Q: What does HSE06 give for the O<sub>N</sub> defect (next to 1 In, 3 Sc and 2 Y) in InSc<sub>4</sub>YN<sub>6</sub> (space group Pm) (substitution level 1/12)?
A: The calculated largest energy gap near the Fermi level is 1.590 eV and the calculated occupied-unoccupied gap is 0.000 eV.

Q: What does HSE06 give for a sheet of CuZnBi?
A: The vacuum work function is 4.1 eV.

Task: estimate the BEEF-vdW result for the Co<sub>Cr</sub> defect in CrTlO<sub>2</sub>Cl<sub>2</sub> (space group Pmm2) (substitution level 1/4).
Answer: total magnetic moment per cell 11 μ_B and highest spin moment of any atom 2.717 μ_B

Task: estimate the LDA result for γ-titanium aluminide (space group P4/mmm).
Answer: DOS within ~0.4 eV of E<sub>F</sub> 0.932 states/eV per atom

Q: What does PBEsol give for Sc6O3N2 (space group C2/m)?
A: The atomic volume is 12 Å³ per atom.

Task: estimate the r2SCAN result for Al<sub>8</sub>N<sub>7</sub>P (space group Cm).
Answer: unit cell dimension a 21.34 Å, b 3.197 Å and length of lattice vector c 5.548 Å

Q: What does r2SCAN give for Pb<sub>2</sub>Sn<sub>2</sub>ZnNi<sub>2</sub> (space group Cm)?
A: The DOS within ~0.4 eV of E<sub>F</sub> is 0.411 states/eV per atom and the mixing energy relative to Ni<sub>2</sub>ZnSn<sub>4</sub> and Ni<sub>2</sub>ZnPb<sub>4</sub> in the R-3m structure is 22.48 meV/atom.

Task: estimate the BEEF-vdW result for the (100) surface of Fe3PtNi2 (space group Pmma) (3.6 Å film).
Answer: net spin moment 1.8 μB/atom

Task: estimate the r2SCAN+D3(BJ) result for an atomically thin sheet of TiZr<sub>3</sub>Se<sub>2</sub>Te<sub>6</sub> (space group P2/m) (N = 2 layers).
Answer: DOS within ~0.2 eV of E<sub>F</sub> 0.234 states/eV per atom

Task: estimate the PBEsol result for PdZrGe (space group P2<sub>1</sub>/m).
Answer: DOS within ~0.4 eV of E<sub>F</sub> 0.357 states/eV per atom, Voigt–Reuss–Hill shear modulus 85.10 GPa, Young's modulus E in the Hill approximation 218.3 GPa, VRH Poisson's ratio 0.283, longitudinal sound speed in the polycrystalline material 5.608 km s⁻¹ and S-wave velocity of the polycrystalline material 3.086 km s⁻¹

Q: What does PBEsol give for the (100) face of Ni<sub>3</sub>Ta<sub>2</sub> (space group P4/nmm) (4.7 Å thick)?
A: The surface energy γ is 3.2 J m-2.

Q: What does HISS give for HfZr2CoNi2Al3 (space group Amm2)?
A: The atomic volume is 15 Å³ per atom.

Q: What does PBEsol+DMFT give for Pd<sub>2</sub>ZrMg (space group Fm-3m)?
A: The calculated band gap E<sub>g</sub> is 0.0 eV.

Task: estimate the r2SCAN result for AgTeI (space group C2/m).
Answer: calculated lowest direct bandgap 0.691 eV

Task: estimate the PET-OMAD-S+D3(BJ) (machine-learned potential) result for GaS2 (space group P-1) (remark: doubtful: it relaxed to a cell whose proportions differ from the given one's by over 8%).
Answer: atomic volume 20 Å³ per atom

Task: estimate the r2SCAN+D3(BJ)-ATM result for the neutral O<sub>i</sub> defect in Mo<sub>6</sub>Ti<sub>2</sub>CN<sub>3</sub> (space group C2) (36-atom simulation cell, with respect to the elemental phases).
Answer: formation energy E<sub>f</sub> -2.6 eV